Computed values

1. Ga<sub>2</sub>N<sub>4</sub>TiZn in P-42m, no. 111, temperature: 300: Boltzmann equation in PET-MAD, on a structure that the potential relaxed and DFT didn't mean phonon thermal conductivity κ<sub>ph</sub> at 300 K from the Peierls-Boltzmann equation with a learned interatomic potential 68.80 W/(m K), lattice contribution to the thermal conductivity at 300 K, maximum over all directions (Boltzmann transport, machine-learnt potential) 71.09 W/(m K), lattice contribution to the thermal conductivity at 300 K, minimized over direction (Boltzmann equation, ML interatomic potential) 67.65 W/(m K), max-to-min anisotropy ratio of the phonon thermal conductivity at 300 K from BTE calculations with a machine-learned force field 1.05, Tr(κ<sub>L</sub>)/3 of the isotope-pure crystal at 300 K from the phonon Boltzmann equation with an ML interatomic potential 74.71 W/(m K), avg. phonon linewidth/frequency (300 K, BTE, ML potential) 0.5 %